Crystal	System	Method	Remark	Result
thermal ALD of NiAl on Al-terminated NiAl(100) from Ni(tmeda)Cl2, then Al(CH3)2Cl, then H2	doses: 10 Pa for 2 s then 100 Pa for 10 s then 100 Pa for 10 s, with 5 s purges, tmeda: tetramethylethylenediamine	a mean-field microkinetic model on RPBE//rev-vdW-DF2 (worse than guessing on published processes)	this model missed its lab check; growth from the precursor alone may be false; the precursor already loosens a ligand as it lands; the model has no sink for the precursor's carbon, so any that stays limits growth; the precursor may be bound too weakly, as this method favours another spin; saturation is unsure, as dense layers rebuild the surface; no growth of NiAl, with solid C favoured; that may be false, as this functional puts deposition too far uphill	net per-cycle Al growth at 100 °C 0.00 atoms/nm²; net per-cycle Ni growth at 100 °C 0.046 atoms/nm²; net per-cycle Al growth at 200 °C 0.0074 atoms/nm²; net per-cycle Ni growth at 200 °C 0.00 atoms/nm²
thermal ALD of Ni2Al3 on Al-terminated Ni2Al3(10-11) from NiCp(NO), then Al(CH3)2Cl, then H2	doses: 10 Pa for 2 s then 100 Pa for 10 s then 100 Pa for 10 s, with 5 s purges	a mean-field microkinetic model on optB88-vdW//rev-vdW-DF2 (worse than guessing on published processes)	this model missed its lab check; growth from the precursor alone may be false; the model has no sink for the precursor's carbon, so any that stays limits growth; saturation is unsure, as dense layers rebuild the surface; no growth of Ni2Al3, with solid AlN favoured; that may be false, as this functional puts deposition too far uphill	net per-cycle Al growth at 100 °C 0.00 atoms/nm²; net per-cycle Ni growth at 100 °C 0.00 atoms/nm²